DFT results

La2Al2Se3S in Cm | HSE06 | highest zone-center phonon frequency of the computed cell 343.4 cm⁻¹ | E_mix (ref. LaAlSe₂ and LaAlS₂, both Pm) 15.32 meV per atom
ZrTiN2O in C2/m | HSE06 | highest zone-center phonon frequency of the computed cell 692.9 cm⁻¹